formula & space group & case & theory & remark & result \\
\hline
hcp Ru(0001) / about 10 Å of melt-quenched Ta / hcp Ru(0001) junction & - & minimum-energy sample out of 3 small ones, bottom layer first, close-packed directions ∥ & RPBE & the same calculation in r2SCAN missed its lab check; a learned potential made the glass; the parted faces rebuild & relaxed W$_{sep}$ at the weakest rigid cut 3.74 J/m² \\
hexagonal AlN (aluminium nitride) & P6$_{3}$mc & cleavage fracture on (01-12) planes, wurtzite structure, with a stepped cut in a cell of 6.21 × 7.96 Å at 67° & r²SCAN+rVV10 on r²SCAN geometries & not checked against measurements; may depend on the slab's thickness & relaxed cleavage energy (sum over both faces, most stable structure found in r2SCAN) 6.78 J/m² \\
hexagonal WC (tungsten monocarbide) & P-6m2 & cleavage fracture on (11-20) planes, WC-type, cleaved between atomic planes spaced 1.46 Å apart, both surfaces W/C-terminated & r²SCAN+rVV10 on r²SCAN geometries & not checked against measurements; r2SCAN probably overstates the clean faces' magnetism & ideal work of separation to form two surfaces relaxed with (1×1) periodicity 8.86 J/m²; rigid W$_{sep}$ (both faces together, unrelaxed) 9.98 J/m²; rigid-block cohesive strength estimated at the separation of maximum traction in r2SCAN 72.8 GPa \\
MgF2 & P42/mnm & cleavage on the (001) plane, rutile-type structure, cut between atomic planes 1.52 Å apart, with Mg and F outermost on both sides & HSE06 on r²SCAN geometries & not checked against measurements & ideal work of separation to form two surfaces relaxed with (1×1) periodicity 2.07 J/m² \\
Si & Fd-3m & cleavage on the (311) plane, with a stepped cut in a cell of 7.69 × 13.33 Å at 73° & HSE06 on r²SCAN geometries & not checked against measurements & relaxed cleavage energy (sum over both faces, most stable structure found in r2SCAN) 3.00 J/m² \\
orthorhombic NiSi (nickel monosilicide) & Pnma & cleavage fracture on (010) planes, MnP-type, b < a < c, cleaved between atomic layers 1.67 Å apart, both faces terminated by Ni and Si & RPBE on rescaled r²SCAN geometries & not checked against measurements & ideal work of separation to form two surfaces relaxed with (1×1) periodicity 3.29 J/m²; rigid W$_{sep}$ (both faces together, unrelaxed) 3.47 J/m²; rigid-block cohesive strength estimated at the separation of maximum traction in r2SCAN 26.6 GPa \\
cubic Pt (platinum) & Fm-3m & cleavage along a (111) plane decorated with H interstitials, 3.72 H atoms/nm² (1 per 4 primitive surface cells), charge-neutral supercell, cleaved between atomic layers 2.27 Å apart & r²SCAN & not checked against measurements; a lower, probably false magnetic state was set aside & relaxed cleavage energy (sum over both faces) 2.70 J/m² \\
C54 TiSi2(001) / about 5 Å of melt-quenched TiN / C54 TiSi2(001) junction & - & the lowest in energy of 3 small samples, listed from the bottom up, close-packed rows parallel, with a the shortest axis and c the longest & RPBE & the same calculation in r2SCAN missed its lab check; a learned potential made the glass; the film has reacted with the leads; the parted faces rebuild & relaxed W$_{sep}$ at the weakest rigid cut 2.67 J/m² \\
orthorhombic TiSi$_{2}$ (titanium disilicide) & Fddd & cleavage fracture on (100) planes, C54 cell with b < a < c, bulk interplanar distance d = 0.62 Å at the cut, Si top layer on both cleavage surfaces & RPBE on rescaled r²SCAN geometries & not checked against measurements & ideal work of separation to form two surfaces relaxed with (1×1) periodicity 3.43 J/m²; rigid W$_{sep}$ (both faces together, unrelaxed) 3.65 J/m²; rigid-block cohesive strength estimated at the separation of maximum traction in r2SCAN 24.6 GPa \\
Cu & Fm-3m & cleavage through a sheet of Ag on Cu sites in the (111) plane, 4.52 Ag per nm² or 1 per 4 primitive cells of the plane, neutral cell, cut between atomic planes 2.06 Å apart & r²SCAN+rVV10 on r²SCAN geometries & not checked against measurements & relaxed cleavage energy (sum over both faces) 3.32 J/m² \\
cubic Rh (metallic rhodium) & Fm-3m & (111) cleavage through a layer of substitutional Ge on Rh sites, 4.0 Ge atoms/nm² (1 per 4 primitive surface cells), charge-neutral supercell, cleaved between atomic layers 2.19 Å apart & r²SCAN+rVV10 on r²SCAN geometries & not checked against measurements & relaxed cleavage energy (sum over both faces) 4.77 J/m² \\
cubic TiN (titanium(III) nitride) & Fm-3m & cleavage fracture on (110) planes, titanium and nitrogen in the top layer of each fracture surface, split between planes spaced 1.50 Å apart & RPBE on rescaled r²SCAN geometries & not checked against measurements & ideal work of separation to form two surfaces relaxed with (1×1) periodicity 4.77 J/m²; rigid W$_{sep}$ (both faces together, unrelaxed) 5.52 J/m²; rigid-block cohesive strength estimated at the separation of maximum traction in r2SCAN 40.3 GPa \\